{"compound": "β-GaN", "system": "+2.25% uniaxial strain along [111], other dimensions held", "method": "PET-OMat-S (machine-learned potential)", "energy relative to the unstrained cell [meV/atom]": 6.308, "uniaxial stress, positive in tension [GPa]": 7.654}
{"compound": "YAlC", "space_group": "Cmcm, orthorhombic", "method": "OFR2", "density of states within about 0.2 eV of the Fermi level [states/eV per atom]": 0.130}
{"compound": "BaC2", "space_group": "C2/c, monoclinic", "method": "r²SCAN", "lowest optical phonon at the zone centre (negative if imaginary) [cm⁻¹]": 46.37}
{"compound": "CaMg2S3", "space_group": "P-3m1, trigonal", "method": "PET-MAD-S 1.6 (machine-learned potential)", "shear modulus (Hill average) [GPa]": 48.68, "Young's modulus (Hill average) [GPa]": 119.5, "elastic constant C11 [GPa]": 134.8, "elastic constant C12 [GPa]": 42.94, "elastic constant C13 [GPa]": 40.62, "elastic constant C33 [GPa]": 139.6}
{"compound": "LuTaAs2", "space_group": "P6_3/mmc, hexagonal", "method": "LDA", "density of states within about 0.2 eV of the Fermi level [states/eV per atom]": 0.080}
{"compound": "tetragonal SrZrO3", "space_group": "I4/mcm, tetragonal", "method": "evGW0@r²SCAN", "computed band gap [eV]": 5.71}
{"compound": "Sc2InGa2N5", "space_group": "C2/m, monoclinic", "method": "optB88-vdW", "remark": "doubtful: it includes the strain energy of another functional's geometry", "formation energy [eV per atom]": -1.01}
{"compound": "Ga2Se2S", "space_group": "Cm, monoclinic", "method": "GGA-PBEsol", "remark": "doubtful", "mean electronic relative permittivity": 6.445, "long-wavelength refractive index (mean over directions)": 2.539}
{"compound": "CaAg2Se2", "space_group": "P-3m1, trigonal", "method": "SCAN+rVV10", "volume [Å³ per atom]": 22.7}
{"compound": "LiScSTe", "space_group": "Cc", "method": "r²SCAN0", "computed band gap [eV]": 3.35}
{"compound": "α-Bi2O3", "space_group": "P21/c", "method": "r²SCAN", "lowest optical phonon at the zone centre (negative if imaginary) [cm⁻¹]": 37.72, "mean electronic relative permittivity": 5.918, "long-wavelength refractive index (mean over directions)": 2.433, "observed": "refractive index = 2.45 (monoclinic, at 589 nm, only one index listed)"}
{"compound": "Sr2Y2O5", "space_group": "C2/m, monoclinic", "method": "r²SCAN", "formation energy [eV per atom]": -3.44}